Computed values

1. gaseous BCl2(hmds), name: (bis(trimethylsilyl)amino)dichloroborane: B2GP-PLYP-D3(BJ)//ωB97X-D3(BJ) (remark: not checked against measurements; the ion is at best metastable; a dipole-bound anion wouldn't show in this basis) adiabatic electron affinity (AEA) -0.01 eV
2. gaseous BCl2(NC4H8), name: dichloro(pyrrolidino)borane: CCSD(T)//ωB97X-D3(BJ) (remark: not checked against measurements; the ion is at best metastable; a dipole-bound anion wouldn't show in this basis) adiabatic electron affinity (AEA) -0.62 eV
3. gaseous Y(OAc)3, name: tris(acetato)yttrium: r2SCAN-D4//ωB97X-D3(BJ) (remark: not checked against measurements; the ion is at best metastable) adiabatic electron affinity (AEA) -0.11 eV, anion VDE 0.63 eV
4. gaseous LaCl2(thf), name: dichloro(tetrahydrofuran)lanthanum: ωB97M-V//ωB97X-D3(BJ) (remark: not checked against measurements) adiabatic EA (anion relaxes to weakly associated fragments) 0.45 eV
5. gaseous Fe(acac), name: (acetylacetonato)iron: r2SCAN-D4//ωB97X-D3(BJ) (remark: a ground state's spin is unsure; this method's vertical and adiabatic electronic energies are in an impossible order, so at least one is poor) adiabatic electron affinity (AEA) 0.72 eV
6. gaseous HfF3(NCMe), name: (acetonitrile)trifluorohafnium: ωB97M-V//ωB97X-D3(BJ) (remark: not checked against measurements; a species has a lower, rearranged form) adiabatic electron affinity (AEA) 2.11 eV
7. gaseous Fe(acac)2, name: bis(acetylacetonato)iron: PBE0-D3(BJ)//ωB97X-D3(BJ) adiabatic electron affinity (AEA) 0.16 eV
8. gaseous AgBr, name: silver monobromide: CCSD(T)//ωB97X-D3(BJ) adiabatic electron affinity (AEA) 1.58 eV
9. gaseous Cr(CO)4(OH2), name: aquatetracarbonylchromium: B2GP-PLYP-D3(BJ)//ωB97X-D3(BJ) (remark: not checked against measurements) adiabatic electron affinity (AEA) 1.26 eV, anion VDE 1.90 eV
10. gaseous Ge(OH)(iPr-amd), name: (N,N'-diisopropylacetamidinato)(hydroxo)germanium: ωB97M-V//ωB97X-D3(BJ) (remark: not checked against measurements; the ion is at best metastable; a dipole-bound anion wouldn't show in this basis) EA_ad (rearranged anion structure) -0.04 eV
11. gaseous VCpF, name: (cyclopentadienyl)fluorovanadium: ωB97M-V//ωB97X-D3(BJ) (remark: not checked against measurements; a ground state's spin is unsure; the ion is at best metastable; a dipole-bound anion wouldn't show in this basis) adiabatic electron affinity (AEA) -0.12 eV
12. gaseous Mg(acac), name: (acetylacetonato)magnesium: ωB97M-V//ωB97X-D3(BJ) (remark: not checked against measurements) adiabatic electron affinity (AEA) 0.65 eV
13. gaseous Cr(CO)3(N2), name: tricarbonyl(dinitrogen)chromium: ωB97M-V//ωB97X-D3(BJ) (remark: not checked against measurements) adiabatic electron affinity (AEA) 1.34 eV
14. gaseous B(NH3), name: ammineboron: r2SCAN-D4//ωB97X-D3(BJ) (remark: not checked against measurements; the neutral has a lower form; this method's vertical and adiabatic electronic energies are in an impossible order, so at least one is poor) adiabatic EA (anion relaxes to weakly associated fragments) 3.56 eV
15. gaseous TiH4, name: titanium tetrahydride: CCSD(T)//ωB97X-D3(BJ) adiabatic electron affinity (AEA) 1.69 eV
16. gaseous BCl2(OtBu), name: (tert-butoxy)dichloroborane: CCSD(T)//ωB97X-D3(BJ) (remark: not checked against measurements; the ion is at best metastable; a dipole-bound anion wouldn't show in this basis) adiabatic electron affinity (AEA) -0.29 eV
17. gaseous InBr3(C2H4), name: tribromo(ethylene)indium: B2GP-PLYP-D3(BJ)//ωB97X-D3(BJ) (remark: not checked against measurements) adiabatic EA (anion relaxes to weakly associated fragments) 2.01 eV, VDE (anion optimizes to a loose complex of fragments) 3.37 eV
18. gaseous Ru(C2H4)(CO)4, name: tetracarbonyl(ethylene)ruthenium: PBE0-D3(BJ)//ωB97X-D3(BJ) (remark: not checked against measurements) adiabatic EA (anion relaxes to weakly associated fragments) 0.82 eV, VDE (anion optimizes to a loose complex of fragments) 2.54 eV
19. gaseous Co(CO)2(NO)(NCMe), name: (acetonitrile)dicarbonyl(nitrosyl)cobalt: r2SCAN-D4//ωB97X-D3(BJ) (remark: not checked against measurements; the ion may have a lower form) adiabatic EA (anion relaxes to weakly associated fragments) 1.36 eV
20. gaseous FeF(CO)3, name: tricarbonylfluoroiron: ωB97M-V//ωB97X-D3(BJ) (remark: not checked against measurements; unsure, as CCSD(T) disagrees; a ground state's spin is unsure; spin-contaminated) adiabatic electron affinity (AEA) 2.06 eV
21. gaseous CuO2, name: copper dioxide: PBE0-D3(BJ)//ωB97X-D3(BJ) (remark: the double hybrid and the other functionals disagree; a ground state's spin is unsure) adiabatic electron affinity (AEA) 3.22 eV
22. gaseous RuO4, name: ruthenium tetroxide: B2GP-PLYP-D3(BJ)//ωB97X-D3(BJ) (remark: not checked against measurements; this method's vertical and adiabatic electronic energies are in an impossible order, so at least one is poor) adiabatic electron affinity (AEA) 2.46 eV
23. gaseous ZrO, name: zirconium monoxide: PBE0-D3(BJ)//ωB97X-D3(BJ) (remark: a ground state's spin is unsure) adiabatic electron affinity (AEA) 1.13 eV
24. gaseous VCp(OH), name: (cyclopentadienyl)(hydroxo)vanadium: PBE0-D3(BJ)//ωB97X-D3(BJ) (remark: not checked against measurements; the ion is at best metastable) adiabatic electron affinity (AEA) -0.18 eV, anion VDE 0.39 eV